First-principles data

According to HSE06-D3(BJ)//r2SCAN+rVV10 with a ωB97M-V cluster correction, the reaction Si-O-H* + Sn(NMe2)4 → Si-O-Sn(NMe2)3* + HNMe2 (next cycle's ligand exchange; following O-H* + SiCl4 → O-SiCl3* + HCl and then O-SiCl3* + H2O → O-SiCl2(OH)* + HCl and then O-SiCl2(OH)* + H2O → O-SiCl(OH)2* + HCl and then O-SiCl(OH)2* + H2O → O-Si(OH)3* + HCl; the grafted Si is bonded to one O of the surface) on (101) surface of α-cristobalite SiO2 with 4.9 Q³ silanols per nm² (1.63 nm² surface cell) (remark: r2SCAN+rVV10 missed its lab check on barriers) has an activation barrier (from the adsorbed state) of 0.45 eV, a transition-state energy (relative to the separated reactants) of -1.03 eV, a reverse barrier (from the adsorbed products) of 0.96 eV and an overall barrier (largest rise from any state to a later one, desorption included) of 0.76 eV.

At the rev-vdW-DF2//r2SCAN+rVV10 level, the reaction GeH3SiH3(g) + H* → GeH3* + SiH4(g) (exchange with a surface group; the molecule's Ge atom gives one of its own H atoms to the leaving group, and takes the surface's) at a surface Ge atom on H-covered Ge(001)-2×1 (surface cell area 2.56 nm²) (remark: not checked against measurements; the saddle covers only part of the step) shows an activation barrier (from the adsorbed state) of 1.41 eV, a transition-state energy (relative to the separated reactants) of 1.07 eV, a reverse barrier (from the adsorbed products) of 1.71 eV and an overall barrier (largest rise from any state to a later one, desorption included) of 1.41 eV.

According to HSE06-D3(BJ)//r2SCAN+rVV10 with a CCSD(T) cluster correction, the reaction Si-N-H* + AlCl3 → Si-N-AlCl2* + HCl (next cycle's ligand exchange; following N-H* + SiCl4 → N-SiCl3* + HCl and then N-SiCl3* + NH3 → N-SiCl2(NH2)* + HCl and then N-SiCl2(NH2)* + NH3 → N-SiCl(NH2)2* + HCl and then N-SiCl(NH2)2* + NH3 → N-Si(NH2)3* + HCl; the grafted Si is bonded to one NH of the surface) on β-Si3N4(0001) slab with 6.0 NH2 and 6.0 NH surface sites per nm² (1.50 nm² surface cell) (remark: r2SCAN+rVV10 missed its lab check on barriers) has an activation barrier (from the adsorbed state) of 0.92 eV, a transition-state energy (relative to the separated reactants) of -1.60 eV, a reverse barrier (from the adsorbed products) of 0.13 eV and an overall barrier (largest rise from any state to a later one, desorption included) of 1.05 eV.